r2SCAN+rVV10 predicts that a free-standing (10-10)-cut membrane of corundum-structured Al2O3 (R-3c) comprising 12 cationic layers (reference cell for hkl: 4.8 × 4.8 × 13.0 Å, adsorbate loading per face: 2 H2O per 62 Å²) (remark: not checked against measurements) has a σ_surf along the 4.75 Å cell vector (tension-positive convention) of -0.14 N/m, a surface stress f_⊥ (perpendicular to the 4.75 Å cell edge, positive for tension) of 0.80 N/m and a shear surface stress along the 4.75 Å cell edge (absolute value) of 0.00 N/m.